Relaxed structures from a DFT study of S on C's site at the Si core of the Frank partial of vacancy type in SiC (P63mc)

They can include metastable forms and reference structures, such as a clean host or a free molecule. Learned potentials proposed many of the starting structures, and made any amorphous part.

The defect in the dipole's cell (C359SSi360, charge +1, net moment 1 μB), relaxed in r2SCAN:
720
Lattice="15.9459 -19.0004 0.0069 16.0182 19.0004 0.1043 0 0 12.3107" pbc="T T T"
Si 19.473 -8.434 0.048
C 14.196 -6.486 0.048
C 21.252 -8.998 0.052
Si 24.792 -8.059 0.065
C 19.481 -6.547 0.069
Si 15.982 -5.927 0.065
Si 21.234 -5.866 0.072
C 16.031 -4.059 0.099
C 21.252 -4 0.09
C 10.71 -3.705 0.065
Si 17.794 -3.436 0.103
Si 12.55 -3.334 0.099
C 17.872 -1.565 0.137
Si 21.346 -0.905 0.135
C 8.99 2.863 0.118
C 19.485 3.423 0.141
Si 21.24 3.992 0.131
Si 16.03 4.053 0.144
C 10.689 5.6 0.114
Si 7.12 5.744 0.066
C 16.01 5.927 0.117
C 21.273 5.855 0.1
Si 12.458 6.366 0.116
Si 17.77 6.568 0.109
C 7.127 7.651 0.065
C 12.468 8.246 0.095
C 17.77 8.461 0.088
Si 10.659 8.668 0.087
Si 15.994 9.067 0.089
C 10.661 10.551 0.067
C 12.693 -1.51 0.18
Si 10.983 -0.87 0.231
Si 16.132 -0.935 0.15
C 16.119 0.93 0.177
Si 14.386 1.548 0.198
Si 19.518 1.551 0.192
C 14.292 3.408 0.156
Si 10.735 3.741 0.151
C 11.044 0.918 0.289
C 21.244 0.919 0.252
Si 9.225 1.023 0.395
Si 6.364 0.232 1.224
C 4.499 -0.356 1.35
C 7.999 -3.315 1.407
C 2.63 -2.902 1.45
Si 4.464 -2.305 1.421
Si 0.838 0.332 1.446
C 25.22 0.486 1.432
C 16.794 -16.747 1.476
C 18.622 -14.197 1.522
C 13.234 -14.032 1.506
Si 15.035 -13.478 1.519
Si 20.412 -13.516 1.549
C 15.042 -11.566 1.544
C 9.73 -11.09 1.521
Si 13.286 -10.814 1.538
C 7.945 -8.381 1.502
Si 11.514 -8.141 1.539
C 6.165 -5.671 1.478
Si 7.971 -5.221 1.463
C 6.352 2.285 1.48
Si 2.68 2.885 1.474
C 20.402 -11.588 1.575
Si 18.61 -10.993 1.563
C 18.599 -9.095 1.581
C 13.266 -8.926 1.555
C 23.922 -8.755 1.603
Si 16.83 -8.454 1.577
Si 22.116 -8.309 1.596
C 16.844 -6.567 1.601
C 22.116 -6.44 1.609
C 11.52 -6.261 1.556
Si 18.609 -5.936 1.611
Si 13.34 -5.829 1.59
Si 23.859 -5.717 1.605
C 18.646 -4.064 1.636
C 13.399 -3.981 1.634
C 23.841 -3.894 1.601
Si 15.183 -3.416 1.644
Si 20.394 -3.403 1.636
Si 9.819 -3.009 1.607
Si 25.486 -2.984 1.605
C 29.126 -2.983 1.599
Si 24.215 -1.094 1.563
C 30.927 -0.305 1.568
C 27.355 2.563 1.592
Si 29.193 3.046 1.6
Si 8.042 3.306 1.632
Si 23.865 3.807 1.587
C 8.03 5.215 1.618
C 23.929 5.654 1.596
Si 25.746 6.016 1.61
Si 9.778 6.091 1.645
Si 20.413 6.51 1.638
C 9.796 7.975 1.628
Si 7.981 8.367 1.607
C 15.125 8.416 1.632
C 20.417 8.393 1.62
Si 23.991 8.73 1.611
Si 13.33 8.926 1.631
Si 18.656 9.074 1.623
C 13.321 10.828 1.612
C 18.642 10.975 1.607
Si 11.51 11.272 1.609
Si 22.202 11.418 1.603
Si 16.861 11.624 1.606
C 11.494 13.189 1.598
C 16.842 13.551 1.588
Si 13.229 14.017 1.606
Si 18.643 14.17 1.58
Si 14.994 16.737 1.563
C 15.278 -1.554 1.688
C 20.489 -1.545 1.669
Si 13.551 -0.915 1.717
Si 18.727 -0.935 1.679
Si 27.041 0.678 1.743
C 13.567 0.926 1.748
C 18.68 0.928 1.724
Si 16.949 1.561 1.715
C 11.679 3.319 1.702
C 16.891 3.438 1.685
C 22.084 3.365 1.671
Si 13.41 3.985 1.691
Si 18.637 4.055 1.677
C 13.372 5.837 1.659
C 18.639 5.932 1.651
Si 15.126 6.529 1.653
C 9.951 -1.178 1.799
Si 11.829 1.505 1.802
Si 22.149 1.513 1.818
C 8.766 -0.069 2.044
C 7.284 -0.56 2.612
Si 7.184 -2.509 2.902
Si 3.582 0.308 2.924
C 14.045 -16.683 3.016
Si 15.883 -16.088 3.024
Si 8.847 -7.843 3.041
C 8.833 -5.945 3.019
Si 5.315 -4.946 3.009
C 5.347 -3.002 2.97
C 1.733 -0.325 2.969
Si 24.412 1.288 2.951
C 3.592 2.239 3.004
Si 5.412 2.909 3.029
C 15.916 -14.168 3.051
Si 17.718 -13.551 3.065
Si 12.381 -13.284 3.053
C 17.718 -11.635 3.094
C 12.385 -11.376 3.073
Si 15.944 -10.964 3.089
Si 21.265 -10.886 3.122
Si 10.635 -10.56 3.063
C 15.936 -9.072 3.108
C 21.252 -8.998 3.13
C 10.601 -8.671 3.072
Si 14.179 -8.361 3.101
Si 19.473 -8.434 3.126
Si 24.796 -8.049 3.143
C 14.196 -6.486 3.126
C 19.481 -6.547 3.147
C 24.798 -6.176 3.141
Si 15.982 -5.927 3.143
Si 10.662 -5.568 3.094
Si 26.516 -5.284 3.142
C 10.71 -3.705 3.143
Si 22.986 -3.316 3.143
C 26.489 -3.347 3.134
Si 28.143 -2.354 3.123
C 23.154 -1.42 3.123
C 28.065 -0.249 3.086
Si 29.968 0.376 3.102
C 24.692 3.111 3.109
Si 26.521 3.365 3.147
C 5.385 4.871 3.081
C 26.599 5.269 3.149
Si 7.12 5.744 3.144
Si 23.069 6.337 3.144
C 7.126 7.65 3.143
C 23.075 8.211 3.148
C 10.661 10.552 3.148
C 21.304 10.85 3.144
C 15.977 10.974 3.149
Si 19.54 11.585 3.142
C 14.155 13.473 3.141
C 19.529 13.508 3.122
Si 15.935 14.178 3.126
C 15.905 16.115 3.106
Si 17.737 16.748 3.093
Si 21.233 -5.866 3.151
C 16.031 -4.059 3.177
C 21.252 -4.001 3.167
Si 17.794 -3.436 3.181
Si 12.55 -3.335 3.177
C 17.873 -1.565 3.215
Si 16.132 -0.935 3.228
Si 21.35 -0.907 3.211
C 8.99 2.862 3.196
C 14.292 3.408 3.234
C 19.486 3.423 3.218
Si 10.735 3.742 3.229
Si 21.241 3.991 3.209
Si 16.03 4.054 3.222
C 10.689 5.601 3.192
C 16.01 5.928 3.196
C 21.273 5.854 3.178
Si 12.458 6.367 3.194
Si 17.77 6.568 3.187
C 12.467 8.246 3.174
C 17.769 8.462 3.166
Si 10.658 8.67 3.166
Si 21.319 8.959 3.155
Si 15.994 9.069 3.167
Si 14.179 11.529 3.151
C 12.693 -1.51 3.258
Si 10.983 -0.87 3.309
C 16.12 0.929 3.257
C 21.248 0.918 3.325
Si 14.387 1.548 3.276
Si 19.522 1.55 3.268
C 11.044 0.918 3.367
Si 9.225 1.023 3.473
Si 6.362 0.232 4.302
C 4.498 -0.356 4.428
Si 7.971 -5.221 4.54
C 7.999 -3.315 4.484
C 2.629 -2.902 4.528
Si 4.462 -2.305 4.499
Si 0.796 0.328 4.514
C 25.277 0.464 4.493
C 16.785 -16.751 4.553
C 18.619 -14.199 4.6
C 13.234 -14.03 4.585
Si 15.033 -13.48 4.596
Si 20.409 -13.518 4.627
C 15.043 -11.566 4.622
C 9.729 -11.086 4.6
Si 18.609 -10.994 4.64
Si 13.287 -10.814 4.616
C 13.266 -8.925 4.633
C 7.945 -8.38 4.58
Si 11.514 -8.14 4.617
C 11.52 -6.261 4.634
C 6.165 -5.671 4.555
Si 24.224 -1.091 4.638
C 30.895 -0.304 4.628
Si 27.181 0.545 4.624
C 6.352 2.284 4.558
Si 2.671 2.881 4.551
Si 14.972 16.755 4.642
C 20.401 -11.589 4.652
C 18.598 -9.096 4.658
C 23.924 -8.752 4.68
Si 16.83 -8.454 4.654
Si 22.117 -8.308 4.674
C 16.844 -6.567 4.679
C 22.117 -6.44 4.686
Si 18.609 -5.936 4.688
Si 13.34 -5.829 4.667
Si 23.862 -5.714 4.681
C 18.647 -4.064 4.714
C 13.399 -3.981 4.712
C 23.844 -3.894 4.679
Si 15.183 -3.417 4.721
Si 20.395 -3.403 4.714
Si 9.819 -3.009 4.685
Si 25.489 -2.974 4.678
C 29.109 -2.935 4.654
C 20.491 -1.544 4.747
C 27.365 2.536 4.656
Si 29.185 3.04 4.668
Si 8.041 3.306 4.71
C 22.086 3.364 4.748
Si 23.866 3.812 4.663
C 8.03 5.215 4.696
C 23.929 5.658 4.675
C 13.372 5.837 4.737
C 18.639 5.932 4.728
Si 25.746 6.021 4.69
Si 9.777 6.091 4.723
Si 15.125 6.531 4.731
Si 20.412 6.51 4.715
C 9.796 7.975 4.706
Si 7.981 8.369 4.684
C 15.123 8.418 4.71
C 20.416 8.394 4.698
Si 23.991 8.732 4.689
Si 13.329 8.93 4.709
Si 18.655 9.075 4.701
C 13.318 10.832 4.69
C 18.642 10.976 4.685
Si 11.509 11.287 4.683
Si 22.202 11.419 4.68
Si 16.86 11.627 4.684
C 11.495 13.207 4.672
C 16.842 13.554 4.666
Si 13.215 14.075 4.668
Si 18.642 14.172 4.658
C 15.278 -1.554 4.766
Si 13.551 -0.916 4.794
Si 18.73 -0.935 4.757
C 13.567 0.925 4.826
C 18.686 0.928 4.803
Si 16.952 1.561 4.794
C 11.679 3.319 4.779
C 16.892 3.438 4.763
Si 13.41 3.986 4.769
Si 18.637 4.055 4.755
C 9.951 -1.179 4.877
Si 11.829 1.505 4.88
Si 22.17 1.51 4.884
C 8.766 -0.069 5.122
C 7.284 -0.56 5.69
C 5.347 -3.002 6.048
Si 7.184 -2.509 5.979
C 1.72 -0.324 6.039
Si 3.573 0.307 5.999
Si 24.466 1.277 5.975
C 14.042 -16.687 6.092
Si 15.877 -16.092 6.097
C 15.914 -14.17 6.129
Si 17.716 -13.553 6.142
Si 12.379 -13.285 6.127
Si 10.636 -10.557 6.14
C 10.601 -8.669 6.15
Si 8.847 -7.843 6.119
C 8.833 -5.945 6.097
Si 5.315 -4.946 6.087
C 28.073 -0.267 6.146
C 3.589 2.238 6.08
Si 5.409 2.908 6.105
C 17.718 -11.636 6.172
C 12.383 -11.376 6.151
Si 15.944 -10.965 6.166
Si 21.265 -10.886 6.199
C 15.936 -9.072 6.186
C 21.252 -8.998 6.207
Si 14.179 -8.361 6.179
Si 19.473 -8.434 6.203
Si 24.797 -8.046 6.22
C 14.196 -6.485 6.204
C 19.481 -6.547 6.224
C 24.8 -6.174 6.218
Si 15.982 -5.928 6.221
Si 21.234 -5.866 6.228
Si 10.662 -5.568 6.172
Si 26.517 -5.274 6.216
C 21.253 -4.001 6.245
C 10.71 -3.705 6.22
Si 22.988 -3.317 6.217
C 26.493 -3.34 6.211
Si 28.154 -2.337 6.191
C 23.155 -1.423 6.199
Si 29.964 0.362 6.168
C 24.693 3.105 6.18
Si 26.531 3.343 6.197
C 5.384 4.87 6.158
C 26.599 5.261 6.221
Si 7.119 5.744 6.221
Si 23.068 6.339 6.22
C 7.126 7.651 6.22
C 23.074 8.213 6.226
C 17.768 8.463 6.244
Si 10.659 8.673 6.242
Si 21.319 8.96 6.233
Si 15.992 9.072 6.244
C 10.662 10.556 6.222
C 21.304 10.851 6.221
C 15.974 10.979 6.226
Si 14.175 11.542 6.223
Si 19.54 11.586 6.22
C 14.147 13.49 6.206
C 19.529 13.508 6.2
Si 15.929 14.184 6.201
C 15.901 16.118 6.182
Si 17.73 16.751 6.168
C 16.031 -4.059 6.255
Si 17.795 -3.436 6.258
Si 12.55 -3.335 6.255
C 17.873 -1.565 6.293
C 12.692 -1.51 6.335
Si 16.133 -0.935 6.306
Si 21.355 -0.908 6.289
C 16.121 0.929 6.334
Si 19.533 1.551 6.345
C 8.99 2.862 6.273
C 14.292 3.408 6.311
C 19.487 3.423 6.296
Si 10.735 3.741 6.306
Si 21.241 3.991 6.283
Si 16.031 4.054 6.299
C 10.689 5.6 6.269
C 16.01 5.928 6.273
C 21.272 5.854 6.255
Si 12.457 6.368 6.271
Si 17.769 6.569 6.264
C 12.467 8.246 6.251
Si 10.982 -0.87 6.386
C 11.043 0.918 6.444
C 21.268 0.92 6.401
Si 14.388 1.548 6.354
Si 9.225 1.023 6.551
Si 6.362 0.231 7.378
C 4.497 -0.356 7.502
C 16.785 -16.751 7.63
C 6.165 -5.671 7.633
Si 7.971 -5.221 7.618
C 7.999 -3.315 7.562
C 2.628 -2.902 7.603
Si 4.462 -2.305 7.575
Si 0.796 0.328 7.586
C 25.265 0.468 7.556
Si 27.175 0.548 7.632
C 6.352 2.284 7.635
Si 2.67 2.881 7.627
C 18.619 -14.199 7.677
C 13.233 -14.03 7.661
Si 15.033 -13.481 7.671
Si 20.409 -13.518 7.704
C 15.042 -11.566 7.699
C 20.401 -11.589 7.73
C 9.729 -11.086 7.675
Si 18.609 -10.994 7.717
Si 13.287 -10.814 7.693
C 18.598 -9.096 7.736
C 13.266 -8.926 7.711
Si 16.83 -8.454 7.732
C 7.945 -8.38 7.658
Si 11.514 -8.14 7.695
C 11.52 -6.261 7.712
Si 13.34 -5.829 7.745
Si 25.49 -2.975 7.749
C 29.109 -2.935 7.736
Si 24.224 -1.094 7.709
C 30.894 -0.304 7.709
C 27.363 2.537 7.724
Si 29.185 3.04 7.733
Si 23.865 3.813 7.731
C 23.928 5.659 7.748
C 11.495 13.207 7.748
C 16.842 13.554 7.741
Si 13.215 14.075 7.74
Si 18.642 14.172 7.734
Si 14.972 16.755 7.719
C 23.924 -8.752 7.757
Si 22.117 -8.308 7.75
C 16.844 -6.567 7.757
C 22.117 -6.44 7.764
Si 18.61 -5.936 7.766
Si 23.863 -5.715 7.756
C 18.647 -4.064 7.791
C 13.399 -3.981 7.789
C 23.844 -3.894 7.756
Si 15.183 -3.417 7.799
Si 20.395 -3.403 7.79
Si 9.819 -3.009 7.763
C 15.278 -1.554 7.843
C 20.491 -1.543 7.824
Si 18.73 -0.935 7.834
Si 8.041 3.306 7.786
C 16.893 3.438 7.84
C 22.084 3.367 7.826
Si 13.41 3.986 7.846
Si 18.638 4.055 7.832
C 8.03 5.215 7.772
C 13.372 5.837 7.814
C 18.639 5.932 7.805
Si 25.746 6.022 7.758
Si 9.777 6.091 7.8
Si 15.125 6.531 7.808
Si 20.412 6.51 7.792
C 9.796 7.975 7.782
Si 7.981 8.369 7.761
C 15.123 8.418 7.787
C 20.416 8.394 7.775
Si 23.991 8.732 7.766
Si 13.329 8.93 7.784
Si 18.655 9.075 7.778
C 13.318 10.832 7.763
C 18.642 10.976 7.762
Si 11.509 11.287 7.758
Si 22.202 11.419 7.758
Si 16.86 11.627 7.759
Si 13.551 -0.916 7.872
C 13.567 0.925 7.903
C 18.69 0.928 7.878
Si 16.955 1.561 7.869
C 11.679 3.319 7.857
C 9.95 -1.179 7.955
Si 11.829 1.505 7.957
Si 22.156 1.516 7.976
C 8.765 -0.069 8.199
C 7.284 -0.559 8.767
Si 24.423 1.295 9.014
C 5.347 -3.002 9.124
Si 7.184 -2.509 9.056
C 1.732 -0.325 9.109
Si 3.582 0.308 9.072
C 14.044 -16.683 9.167
Si 15.883 -16.088 9.171
C 15.915 -14.169 9.206
Si 17.717 -13.551 9.219
Si 12.381 -13.284 9.202
C 17.718 -11.635 9.25
C 12.385 -11.376 9.228
Si 15.944 -10.964 9.243
Si 10.635 -10.559 9.218
C 10.601 -8.671 9.227
Si 8.847 -7.843 9.197
C 8.833 -5.945 9.175
Si 10.662 -5.568 9.25
Si 5.315 -4.946 9.164
C 28.057 -0.249 9.206
Si 29.966 0.376 9.234
C 3.592 2.238 9.156
Si 5.411 2.909 9.182
Si 26.52 3.369 9.248
C 5.385 4.87 9.235
Si 17.737 16.748 9.243
Si 21.265 -10.886 9.277
C 15.936 -9.072 9.264
C 21.252 -8.998 9.284
Si 14.179 -8.361 9.256
Si 19.473 -8.434 9.28
Si 24.796 -8.05 9.297
C 14.196 -6.486 9.282
C 19.481 -6.547 9.302
C 24.798 -6.176 9.296
Si 15.982 -5.927 9.298
Si 21.233 -5.867 9.304
Si 26.516 -5.285 9.291
C 16.031 -4.059 9.332
C 21.252 -4.001 9.323
C 10.71 -3.705 9.298
Si 17.794 -3.436 9.336
Si 12.55 -3.335 9.332
Si 22.986 -3.318 9.292
C 26.489 -3.348 9.29
Si 28.141 -2.355 9.261
C 23.154 -1.424 9.275
C 24.69 3.112 9.25
C 26.598 5.271 9.294
C 10.689 5.601 9.347
Si 7.12 5.744 9.298
C 16.01 5.928 9.35
C 21.273 5.855 9.333
Si 23.069 6.337 9.297
Si 12.458 6.367 9.348
Si 17.77 6.568 9.342
C 7.126 7.65 9.297
C 12.467 8.246 9.328
C 23.075 8.211 9.304
C 17.769 8.462 9.321
Si 10.658 8.67 9.318
Si 21.319 8.959 9.31
Si 15.994 9.069 9.322
C 10.661 10.552 9.297
C 21.304 10.85 9.299
C 15.977 10.974 9.302
Si 14.179 11.529 9.294
Si 19.54 11.585 9.297
C 14.155 13.473 9.272
C 19.529 13.507 9.277
Si 15.935 14.178 9.276
C 15.904 16.115 9.259
C 17.873 -1.565 9.37
C 12.692 -1.51 9.413
Si 16.133 -0.935 9.383
Si 21.351 -0.908 9.367
C 16.121 0.929 9.41
Si 14.387 1.548 9.43
Si 19.528 1.551 9.426
C 8.99 2.862 9.351
C 14.292 3.408 9.389
C 19.487 3.423 9.374
Si 10.735 3.742 9.384
Si 21.241 3.993 9.363
Si 16.031 4.054 9.376
Si 10.982 -0.87 9.464
C 11.043 0.918 9.522
C 21.261 0.919 9.486
Si 9.225 1.023 9.628
Si 6.364 0.232 10.456
Si 27.038 0.684 10.512
C 7.999 -3.315 10.64
C 4.499 -0.356 10.58
C 25.201 0.491 10.616
C 16.793 -16.747 10.706
C 13.233 -14.033 10.74
Si 15.035 -13.478 10.747
C 7.945 -8.381 10.735
C 6.165 -5.671 10.71
Si 7.971 -5.221 10.696
C 2.63 -2.902 10.681
Si 4.464 -2.305 10.653
Si 0.837 0.332 10.653
C 6.352 2.285 10.712
Si 2.68 2.885 10.703
C 18.622 -14.197 10.754
Si 20.412 -13.516 10.781
C 15.042 -11.566 10.777
C 20.402 -11.588 10.807
C 9.729 -11.09 10.754
Si 18.61 -10.993 10.794
Si 13.286 -10.814 10.771
C 18.599 -9.095 10.813
C 13.266 -8.926 10.788
C 23.923 -8.755 10.834
Si 16.83 -8.454 10.809
Si 22.116 -8.309 10.828
Si 11.514 -8.141 10.772
C 16.844 -6.567 10.834
C 22.116 -6.44 10.841
C 11.52 -6.261 10.789
Si 18.609 -5.936 10.843
Si 13.34 -5.829 10.823
Si 23.86 -5.717 10.833
C 23.842 -3.894 10.835
Si 9.819 -3.009 10.84
Si 25.487 -2.984 10.823
C 29.124 -2.98 10.793
Si 24.212 -1.097 10.787
C 30.925 -0.304 10.77
C 27.354 2.56 10.787
Si 29.192 3.045 10.8
Si 23.865 3.808 10.812
C 23.929 5.654 10.827
Si 25.746 6.017 10.84
Si 7.981 8.367 10.838
Si 23.991 8.731 10.844
C 13.321 10.828 10.841
C 18.642 10.975 10.839
Si 11.51 11.272 10.833
Si 22.202 11.418 10.836
Si 16.861 11.624 10.837
C 11.494 13.189 10.823
C 16.842 13.551 10.819
Si 13.228 14.017 10.803
Si 18.643 14.17 10.812
Si 14.993 16.737 10.799
C 18.646 -4.064 10.869
C 13.399 -3.981 10.867
Si 15.183 -3.417 10.876
Si 20.394 -3.403 10.868
C 15.278 -1.554 10.921
C 20.489 -1.544 10.901
Si 13.551 -0.915 10.949
Si 18.728 -0.935 10.912
Si 16.95 1.561 10.947
Si 8.042 3.306 10.864
C 11.679 3.319 10.934
C 16.892 3.438 10.918
C 22.084 3.366 10.905
Si 13.41 3.985 10.923
Si 18.637 4.055 10.91
C 8.03 5.215 10.85
C 13.372 5.837 10.892
C 18.639 5.932 10.883
Si 9.778 6.091 10.877
Si 15.126 6.529 10.886
Si 20.413 6.51 10.871
C 9.796 7.975 10.86
C 15.125 8.416 10.865
C 20.417 8.393 10.853
Si 13.33 8.926 10.862
Si 18.656 9.074 10.856
C 9.951 -1.178 11.032
C 13.567 0.926 10.98
C 18.683 0.928 10.956
Si 11.829 1.505 11.035
Si 22.149 1.515 11.064
C 8.766 -0.069 11.277
C 7.284 -0.559 11.845
Si 7.184 -2.509 12.134
Si 24.418 1.292 12.145
C 14.061 -16.665 12.247
Si 5.315 -4.947 12.242
C 5.347 -3.002 12.203
C 1.732 -0.323 12.194
Si 3.585 0.309 12.153
C 3.593 2.239 12.235
Si 15.911 -16.065 12.253
C 15.921 -14.159 12.284
Si 17.724 -13.545 12.297
Si 12.379 -13.287 12.283
C 17.719 -11.632 12.327
C 12.384 -11.379 12.306
Si 15.944 -10.964 12.321
Si 10.635 -10.56 12.296
C 15.936 -9.072 12.341
C 10.601 -8.672 12.305
Si 14.179 -8.361 12.334
Si 8.847 -7.844 12.274
C 8.833 -5.945 12.252
Si 10.662 -5.568 12.328
S 28.03 -0.302 12.297
Si 30.23 0.451 12.327
Si 5.413 2.91 12.261
C 24.689 3.108 12.336
C 5.385 4.871 12.313
C 15.91 16.11 12.337
Si 17.743 16.748 12.323
Si 21.265 -10.886 12.355
C 24.79 -6.188 12.374
Si 26.503 -5.336 12.373
C 26.472 -3.409 12.368
Si 22.985 -3.314 12.373
Si 28.181 -2.699 12.353
C 23.153 -1.414 12.355
Si 26.514 3.351 12.353
C 26.6 5.258 12.377
Si 23.069 6.335 12.376
C 23.075 8.21 12.381
Si 21.32 8.958 12.388
C 21.304 10.85 12.377
C 15.978 10.973 12.381
Si 14.179 11.524 12.378
Si 19.54 11.585 12.375
C 14.151 13.471 12.362
C 19.529 13.507 12.355
Si 15.936 14.171 12.356
